Computed values

r2SCAN+U run on Co₂Ca₃Si₄O₁₄ [No. 8] finished: elastic tensor component C11 = 146 GPa, elastic tensor component C12 = 68.2 GPa, elastic tensor component C13 = 26.8 GPa, elastic tensor component C22 = 180 GPa, elastic tensor component C23 = 47.4 GPa, elastic tensor component C33 = 120 GPa
DFT-r2SCAN run on ScIn2Sn [P4/mmm] finished: elastic tensor component C11 = 90.7 GPa, elastic tensor component C12 = 50.6 GPa, elastic tensor component C13 = 53.0 GPa, elastic tensor component C33 = 90.3 GPa, elastic tensor component C44 = 19.3 GPa, elastic tensor component C66 = 17.3 GPa
r2SCAN+rVV10 run on Mg₂Ba₂Sb₂O [No. 194] finished: elastic tensor component C11 = 83.0 GPa, elastic tensor component C12 = 35.7 GPa, elastic tensor component C13 = 25.1 GPa, elastic tensor component C33 = 73.8 GPa, elastic tensor component C44 = 36.7 GPa
DFT-r2SCAN run on copper indium hafnium sulfide CuInHfS₃ [No. 63] finished: elastic tensor component C11 = 119 GPa, elastic tensor component C12 = 20.4 GPa, elastic tensor component C13 = 16.2 GPa, elastic tensor component C22 = 53.4 GPa, elastic tensor component C23 = 15.6 GPa, elastic tensor component C33 = 145 GPa
r2SCAN+rVV10 run on rubidium aluminum antimonide Rb₆AlSb₃ [No. 11] finished: elastic tensor component C11 = 25.5 GPa, elastic tensor component C12 = 7.8 GPa, elastic tensor component C13 = 10.2 GPa, elastic tensor component C22 = 30.7 GPa, elastic tensor component C23 = 11.2 GPa, elastic tensor component C33 = 28.6 GPa
DFT-r2SCAN run on titanium nickel arsenide Ti₃Ni₄As₄ [No. 6] finished: elastic tensor component C44 = 79.5 GPa, elastic tensor component C55 = 71.8 GPa, elastic tensor component C66 = 83.3 GPa, elastic tensor component C15 = 3.1 GPa, elastic tensor component C25 = 1.8 GPa, elastic tensor component C35 = 7.9 GPa
DFT-r2SCAN run on NdAgSn [P63mc] finished: elastic tensor component C11 = 138 GPa, elastic tensor component C12 = 61.7 GPa, elastic tensor component C13 = 42.9 GPa, elastic tensor component C33 = 102 GPa, elastic tensor component C44 = 51.2 GPa
DFT-r2SCAN run on intermetallic Pd₂Pt₃Al₂ [No. 12] finished: elastic tensor component C46 = 5.0 GPa
DFT-r2SCAN run on AgGaS₂O₈ [No. 12] finished: elastic tensor component C44 = 25.4 GPa, elastic tensor component C55 = 17.4 GPa, elastic tensor component C66 = 39.4 GPa, elastic tensor component C15 = -16.9 GPa, elastic tensor component C25 = -14.1 GPa, elastic tensor component C35 = -18.8 GPa
DFT-r2SCAN run on nickel gold antimonide NiAuSb₂ [No. 164] finished: elastic tensor component C11 = 151 GPa, elastic tensor component C12 = 88.6 GPa, elastic tensor component C13 = 71.1 GPa, elastic tensor component C33 = 166 GPa, elastic tensor component C44 = 22.0 GPa, elastic tensor component C14 = 6.5 GPa
r2SCAN+rVV10 run on calcium zinc antimonide CaZn₂Sb₂ [No. 164] finished: elastic tensor component C11 = 106 GPa, elastic tensor component C12 = 34.5 GPa, elastic tensor component C13 = 27.3 GPa, elastic tensor component C33 = 86.8 GPa, elastic tensor component C44 = 7.0 GPa, elastic tensor component C14 = 0.3 GPa
r2SCAN+U run on iron metagermanate clinopyroxene [No. 15] finished: elastic tensor component C11 = 207 GPa, elastic tensor component C12 = 92.4 GPa, elastic tensor component C13 = 84.3 GPa, elastic tensor component C22 = 176 GPa, elastic tensor component C23 = 100 GPa, elastic tensor component C33 = 239 GPa
DFT-r2SCAN run on B2 TlYb finished: elastic tensor component C11 = 61.2 GPa, elastic tensor component C12 = 38.1 GPa, elastic tensor component C44 = 36.1 GPa
r2SCAN+rVV10 run on terbium rhodium bromide Tb₆RhBr₁₀ [No. 2] finished: elastic tensor component C11 = 49.1 GPa, elastic tensor component C12 = 11.1 GPa, elastic tensor component C13 = 9.0 GPa, elastic tensor component C22 = 47.9 GPa, elastic tensor component C23 = 15.5 GPa, elastic tensor component C33 = 41.7 GPa
DFT-r2SCAN run on Ba2CeCu2S5 [C2/m] finished: elastic tensor component C44 = 29.4 GPa, elastic tensor component C55 = 32.1 GPa, elastic tensor component C66 = 38.6 GPa, elastic tensor component C15 = -1.6 GPa, elastic tensor component C25 = 0.2 GPa, elastic tensor component C35 = -10.7 GPa
DFT-r2SCAN run on Sc8Ni2Ru [C2/m] finished: elastic tensor component C46 = 8.4 GPa
DFT-r2SCAN run on Hf2PdN [Cmcm] finished: elastic tensor component C11 = 301 GPa, elastic tensor component C12 = 131 GPa, elastic tensor component C13 = 134 GPa, elastic tensor component C22 = 290 GPa, elastic tensor component C23 = 178 GPa, elastic tensor component C33 = 334 GPa
r2SCAN+rVV10 run on RuRb₂Cl₄F₂ [No. 12] finished: elastic tensor component C11 = 25.2 GPa, elastic tensor component C12 = 10.0 GPa, elastic tensor component C13 = 12.1 GPa, elastic tensor component C22 = 27.1 GPa, elastic tensor component C23 = 12.8 GPa, elastic tensor component C33 = 26.4 GPa
DFT-r2SCAN run on intermetallic Ca₃Ag₂Au₄ [No. 12] finished: elastic tensor component C11 = 78.7 GPa, elastic tensor component C12 = 72.7 GPa, elastic tensor component C13 = 45.8 GPa, elastic tensor component C22 = 116 GPa, elastic tensor component C23 = 58.3 GPa, elastic tensor component C33 = 81.1 GPa
DFT-r2SCAN run on CeRuSn [C2/m] finished: elastic tensor component C44 = 47.0 GPa, elastic tensor component C55 = 38.6 GPa, elastic tensor component C66 = 41.1 GPa, elastic tensor component C15 = 5.9 GPa, elastic tensor component C25 = 4.1 GPa, elastic tensor component C35 = -15.0 GPa
DFT-r2SCAN run on RhBa₄SbO₈ [No. 65] finished: elastic tensor component C11 = 206 GPa, elastic tensor component C12 = 59.4 GPa, elastic tensor component C13 = 83.2 GPa, elastic tensor component C22 = 194 GPa, elastic tensor component C23 = 62.0 GPa, elastic tensor component C33 = 207 GPa
DFT-r2SCAN run on intermetallic FePt₂Zn [No. 47] finished: elastic tensor component C44 = 96.3 GPa, elastic tensor component C55 = 59.5 GPa, elastic tensor component C66 = 95.5 GPa
DFT-r2SCAN run on AuCd-type PtMo finished: elastic tensor component C44 = 132 GPa, elastic tensor component C55 = 137 GPa, elastic tensor component C66 = 119 GPa
DFT-r2SCAN run on copper indium fluoride CuInF₅ [No. 15] finished: elastic tensor component C11 = 156 GPa, elastic tensor component C12 = 30.2 GPa, elastic tensor component C13 = 65.1 GPa, elastic tensor component C22 = 100 GPa, elastic tensor component C23 = 77.7 GPa, elastic tensor component C33 = 175 GPa
r2SCAN+rVV10 run on C₃HClS₃ [No. 14] finished: elastic tensor component C11 = 15.6 GPa, elastic tensor component C12 = 8.8 GPa, elastic tensor component C13 = 8.1 GPa, elastic tensor component C22 = 20.0 GPa, elastic tensor component C23 = 8.3 GPa, elastic tensor component C33 = 25.5 GPa
DFT-r2SCAN run on Sr2PtAg3 [Cm] finished: elastic tensor component C44 = 24.3 GPa, elastic tensor component C55 = 23.6 GPa, elastic tensor component C66 = 22.1 GPa, elastic tensor component C15 = 5.5 GPa, elastic tensor component C25 = 15.4 GPa, elastic tensor component C35 = -1.9 GPa
DFT-r2SCAN run on Ta₃C₂P [No. 194] finished: elastic tensor component C11 = 476 GPa, elastic tensor component C12 = 155 GPa, elastic tensor component C13 = 208 GPa, elastic tensor component C33 = 491 GPa, elastic tensor component C44 = 236 GPa
DFT-r2SCAN run on manganese zirconium sulfide MnZr₂S₄ [No. 12] finished: elastic tensor component C11 = 128 GPa, elastic tensor component C12 = 48.5 GPa, elastic tensor component C13 = 34.4 GPa, elastic tensor component C22 = 152 GPa, elastic tensor component C23 = 32.7 GPa, elastic tensor component C33 = 142 GPa
DFT-r2SCAN run on ordered Zr₀.₅Ti₀.₅Au₃ [No. 12] finished: elastic tensor component C11 = 220 GPa, elastic tensor component C12 = 144 GPa, elastic tensor component C13 = 105 GPa, elastic tensor component C22 = 195 GPa, elastic tensor component C23 = 133 GPa, elastic tensor component C33 = 231 GPa
DFT-r2SCAN run on Sr2Ni2As2N [C2/m] finished: elastic tensor component C11 = 129 GPa, elastic tensor component C12 = 40.8 GPa, elastic tensor component C13 = 39.5 GPa, elastic tensor component C22 = 145 GPa, elastic tensor component C23 = 52.7 GPa, elastic tensor component C33 = 97.8 GPa
DFT-r2SCAN run on strontium zinc iridium oxide Sr₆ZnIr₂O₁₂ [No. 12] finished: elastic tensor component C11 = 191 GPa, elastic tensor component C12 = 89.1 GPa, elastic tensor component C13 = 86.0 GPa, elastic tensor component C22 = 192 GPa, elastic tensor component C23 = 88.4 GPa, elastic tensor component C33 = 231 GPa
DFT-r2SCAN run on Zr₄C₂TeSe [No. 187] finished: elastic tensor component C11 = 270 GPa, elastic tensor component C12 = 80.7 GPa, elastic tensor component C13 = 90.6 GPa, elastic tensor component C33 = 289 GPa, elastic tensor component C44 = 118 GPa